According to SCAN, Ta replacing Pb in cubic Ba2PbHfO6 [Fm-3m, cubic] (1 in 4) (remark: doubtful: it includes the strain energy of another functional's geometry) has a substitution energy of -6.8 eV.